Calculated properties

At the r2SCAN+U level, ZnMnSnF6 in P-31c shows an elastic constant (C11) of 114 GPa, an elastic constant (C12) of 70.7 GPa, an elastic constant (C13) of 60.1 GPa, an elastic constant (C33) of 69.5 GPa, an elastic constant (C44) of 29.7 GPa and an elastic constant (C15) of 9.2 GPa.

At the r²SCAN level, La<sub>3</sub>Ag<sub>3</sub>Au<sub>2</sub> in P-62m shows a states at Fermi level with spin-orbit coupling of 0.72 per eV per atom.

At the r2SCAN+rVV10 level, Y<sub>6</sub>CN<sub>2</sub> in C2/m shows a plasma frequency of 1.91 eV, a rms Fermi velocity of 2.50 ×10⁵ m/s, a resistivity times mean free path of 35.3 ×10⁻¹⁶ Ω m², a lowest plasma frequency of 1.32 eV, a highest plasma frequency of 2.22 eV and a resistivity times mean free path along best axis of 26.9 ×10⁻¹⁶ Ω m².

At the r2SCAN+rVV10 level, RbSb2Se4 in P-1 shows a bulk modulus of 22 GPa.